Calculated properties

We ran LAK on r2SCAN geometries on a Zn atom (bonded to 4 O; 2.45 Å from the defect) at an O vacancy holding two H (charge +2; as one H on metal and a hydroxyl; the missing O was bonded to 2 Ga and 1 Zn; nearest metals Ga at 1.8 Å, Zn at 2.0 Å, Ga at 2.7 Å, Zn at 3.1 Å and Zn at 3.6 Å) in InGaZnO4 in a low-density amorphous state at 5.24 g/cm³ (remark: such values missed their lab check; a learned potential made the glass) and found that its quadrupole coupling C_Q of ⁶⁷Zn is -31.9 MHz.